O interstitial near the m-HfO2(001)/a-SiO2 interface (2.2 Å into the monoclinic HfO2 from interface 1, bonded to 2 Hf + 1 O at charge +2, bonded to 2 Hf + 1 Si at charge -2) was studied in hybrid DFT (HSE06) (remark: one site in one model; shallow levels aren't counted; the defect moves or rebonds away from this site; its depth differs with its charge), where its stable charge state (EF at VBM of monoclinic HfO2) equals 2 e and its stable q for EF = CBM of monoclinic HfO2 equals -2 e.